crystal	space group	case	theory	remark	ionization energy [eV]
ScAlN2	P4/mmm, No. 123	(110) surface, 12.9 Å thick	DFT-PBEsol	-	3.69
Li4AgCl5	I4/mmm, No. 139	(100) surface, 7.5 Å thick	LAK	-	6.63
Ga2AsSb	Pmc2_1, No. 26	(010) surface, 21.9 Å thick	vdW-DF-cx	-	4.39
GeSb2Se2Te2	R3m, No. 160	two-dimensional structure, layer count 1	WC	doubtful	5.88